* Mg3RhPt2 (P4/mmm): r2SCAN absorption cross section per unit volume of a small sphere in water from 400 to 700 nm 22 μm²/μm³, absorption cross section per unit volume of a small sphere in water from 700 to 1350 nm 3.4 μm²/μm³
* HoRhGe2 (Immm): r2SCAN absorption cross section per unit volume of a small sphere in water from 400 to 700 nm 14 μm²/μm³, absorption cross section per unit volume of a small sphere in water from 700 to 1350 nm 6.6 μm²/μm³
* WNiRh (Imm2): r2SCAN absorption cross section per unit volume of a small sphere in water from 400 to 700 nm 8.3 μm²/μm³, absorption cross section per unit volume of a small sphere in water from 700 to 1350 nm 3.4 μm²/μm³
* Ta6NiAl2 (P-62m): r2SCAN absorption cross section per unit volume of a small sphere in water from 400 to 700 nm 12 μm²/μm³, absorption cross section per unit volume of a small sphere in water from 700 to 1350 nm 4.0 μm²/μm³
* Sr2FeRhO6 (R-3): r²SCAN+U absorption cross section per unit volume of a small sphere in water from 400 to 700 nm 9.6 μm²/μm³, absorption cross section per unit volume of a small sphere in water from 700 to 1350 nm 6.0 μm²/μm³
* MgHfCuIn (P4mm): r2SCAN absorption cross section per unit volume of a small sphere in water from 400 to 700 nm 11 μm²/μm³, absorption cross section per unit volume of a small sphere in water from 700 to 1350 nm 5.9 μm²/μm³
* Pt3Ge2Si2 (C2/m): r2SCAN absorption cross section per unit volume of a small sphere in water from 400 to 700 nm 15 μm²/μm³, absorption cross section per unit volume of a small sphere in water from 700 to 1350 nm 5.4 μm²/μm³
* ordered Mg1.5Zn1.5Al4 (Immm): r2SCAN absorption cross section per unit volume of a small sphere in water from 400 to 700 nm 4.9 μm²/μm³, absorption cross section per unit volume of a small sphere in water from 700 to 1350 nm 2.2 μm²/μm³
* TiNbMn4 (R3m): r2SCAN absorption cross section per unit volume of a small sphere in water from 400 to 700 nm 11 μm²/μm³, absorption cross section per unit volume of a small sphere in water from 700 to 1350 nm 3.6 μm²/μm³
* CaP5 (P21/m): r2SCAN absorption cross section per unit volume of a small sphere in water from 400 to 700 nm 8.3 μm²/μm³, absorption cross section per unit volume of a small sphere in water from 700 to 1350 nm 4.0 μm²/μm³
* Ta2Ni3B2 (Cmmm): r2SCAN absorption cross section per unit volume of a small sphere in water from 400 to 700 nm 13 μm²/μm³, absorption cross section per unit volume of a small sphere in water from 700 to 1350 nm 3.8 μm²/μm³
* Sr2AgIn (Fm-3m): r2SCAN absorption cross section per unit volume of a small sphere in water from 400 to 700 nm 29 μm²/μm³, absorption cross section per unit volume of a small sphere in water from 700 to 1350 nm 13 μm²/μm³
* Nb5Ir4Zn (P4/mmm): r2SCAN absorption cross section per unit volume of a small sphere in water from 400 to 700 nm 8.9 μm²/μm³, absorption cross section per unit volume of a small sphere in water from 700 to 1350 nm 6.1 μm²/μm³
* PdPtCu4 (Cmcm): r2SCAN absorption cross section per unit volume of a small sphere in water from 400 to 700 nm 19 μm²/μm³, absorption cross section per unit volume of a small sphere in water from 700 to 1350 nm 4.6 μm²/μm³
* ZrPt6Zn (P4/mmm): r2SCAN absorption cross section per unit volume of a small sphere in water from 400 to 700 nm 8.6 μm²/μm³, absorption cross section per unit volume of a small sphere in water from 700 to 1350 nm 3.7 μm²/μm³
* Sc4MgRu3 (P4/mmm): r2SCAN absorption cross section per unit volume of a small sphere in water from 400 to 700 nm 15 μm²/μm³, absorption cross section per unit volume of a small sphere in water from 700 to 1350 nm 6.0 μm²/μm³
* La2Co (C2/m): r2SCAN absorption cross section per unit volume of a small sphere in water from 400 to 700 nm 14 μm²/μm³, absorption cross section per unit volume of a small sphere in water from 700 to 1350 nm 4.7 μm²/μm³
* La2CuZnSi2 (P-6m2): r2SCAN absorption cross section per unit volume of a small sphere in water from 400 to 700 nm 16 μm²/μm³, absorption cross section per unit volume of a small sphere in water from 700 to 1350 nm 5.6 μm²/μm³
* Zr3Ir2Au3 (P-62m): r2SCAN absorption cross section per unit volume of a small sphere in water from 400 to 700 nm 14 μm²/μm³, absorption cross section per unit volume of a small sphere in water from 700 to 1350 nm 5.0 μm²/μm³
* Sr2Cu3AlGe4 (P-4m2): r2SCAN absorption cross section per unit volume of a small sphere in water from 400 to 700 nm 15 μm²/μm³, absorption cross section per unit volume of a small sphere in water from 700 to 1350 nm 7.8 μm²/μm³
* ordered MgGa0.5Al0.5 (P2_1/m): r2SCAN absorption cross section per unit volume of a small sphere in water from 400 to 700 nm 8.1 μm²/μm³, absorption cross section per unit volume of a small sphere in water from 700 to 1350 nm 4.8 μm²/μm³
* Sc3Cu3Ge2Si (P-62m): r2SCAN absorption cross section per unit volume of a small sphere in water from 400 to 700 nm 13 μm²/μm³, absorption cross section per unit volume of a small sphere in water from 700 to 1350 nm 4.5 μm²/μm³
* ordered ScSb0.8As0.2 (I4/mmm): r2SCAN absorption cross section per unit volume of a small sphere in water from 400 to 700 nm 13 μm²/μm³, absorption cross section per unit volume of a small sphere in water from 700 to 1350 nm 4.3 μm²/μm³
* BaRh2In2 (Fddd): r2SCAN absorption cross section per unit volume of a small sphere in water from 400 to 700 nm 21 μm²/μm³, absorption cross section per unit volume of a small sphere in water from 700 to 1350 nm 5.0 μm²/μm³